Computed values

r2SCAN+rVV10 predicts that BeAg₂SiS₄ in Pc, no. 7 has a net magnetic moment of 0.00 μB per atom.
HSE06+D3 predicts that Hg4CdSe5 in I-4m2 has a net magnetic moment of 0.00 μB per atom.
r²SCAN predicts that RhLa₁₆Si₁₁(211) surface in P4̄, no. 81 has a surface energy of 0.96 J/m².
r²SCAN gives Al₂Cu₂Te₃S in C2, no. 5 a bulk modulus of 62 GPa.
r²SCAN gives Sn₂Pd₂Mg(010) surface in Pmmn, no. 59 (remark: on (010), nearest to Mg and Pd) a barrier to splitting adsorbed CO2 in r2SCAN of 1.49 eV, a barrier to splitting gaseous CO2 in r2SCAN of 0.276 eV, an energy of CO2's fragments side by side in r2SCAN of -0.29 eV and a transition-state energy for splitting CO2 in r2SCAN of 0.28 eV.
r²SCAN predicts that AgGe2As3 in Cc has a shear modulus of 29 GPa and a Young's modulus of 75 GPa.
evGW0 predicts that Pb₂K₂O₃ in I2₁3, no. 199 has a calculated band gap of 3.03 eV.
HSE predicts that CdIn4P4S in R3m has a calculated least direct gap of 1.24 eV and a calculated band gap with spin-orbit coupling of 1.20 eV.